DFT results

Compound  Space group  Theory  Result
ReSi2Zr  Pbam  r2SCAN  Zr 4d PDOS at EF (states/eV/Zr atom) 0.64; Re 5d PDOS at EF (states/eV/Re atom) 0.93; Si 3p PDOS at EF (states/eV/Si atom) 0.15
Ni2SiZn  P4/mmm  r2SCAN  Ni 3d PDOS at EF (states/eV/Ni atom) 0.38; Zn 3d PDOS at EF (states/eV/Zn atom) 0.009; Si 3p PDOS at EF (states/eV/Si atom) 0.21
PaRb3Te6Y2  C2/m  r2SCAN+rVV10  Y 4d PDOS at EF (states/eV/Y atom) 0.96; Pa 6d PDOS at EF (states/eV/Pa atom) 0.77; Pa 5f PDOS at EF (states/eV/Pa atom) 3.05; Te 5s PDOS at EF (states/eV/Te atom) 0.004; Te 5p PDOS at EF (states/eV/Te atom) 0.064
Ba2O6RhTi  Fm-3m  r2SCAN  Ba 5d PDOS at EF (states/eV/Ba atom) 0.048; Rh 4d PDOS at EF (states/eV/Rh atom) 1.67; Ti 3d PDOS at EF (states/eV/Ti atom) 0.040; O 2p PDOS at EF (states/eV/O atom) 0.27